{"formula": "monoclinic HfO2", "sg": "P21/c", "case": "Ti on Hf's site next to interstitial N, charge 0, spin 1/2, about C1 symmetry, nucleus: O with 1 Ti at 2.04 Å and 2 Hf at 2.04 Å, 2.61 Å from the atom with the most spin", "xc": "DD-PBE0 on HSE06 geometries", "remark": "this charge is never the stable one", "isotropic ¹⁷O hyperfine coupling a [MHz]": -7.29, "axial ¹⁷O hyperfine coupling b (A∥ = a + 2b) [MHz]": -3.95, "net spin on the atom (in its Voronoi cell) [electrons]": 0.022}
{"formula": "alpha-Al₂O₃", "sg": "R3̄c", "case": "pair made of an yttrium dopant on an aluminum site and a fluorine dopant on an oxygen site, charge 0, spin 1/2, about C1 symmetry, nucleus: O with 4 Al at 1.87 to 2.07 Å, 2.97 Å from the atom with the most spin", "xc": "DFT-HSE06", "remark": "this charge is never the stable one", "isotropic ¹⁷O hyperfine coupling a [MHz]": -66.0, "axial ¹⁷O hyperfine coupling b (A∥ = a + 2b) [MHz]": -4.59, "quadrupole coupling eQVzz/h of ¹⁷O [MHz]": 2.18, "field-gradient asymmetry η": 0.49, "net spin on the atom (in its Voronoi cell) [electrons]": 0.044, "net s spin on the atom (in its PAW sphere) [electrons]": 0.007}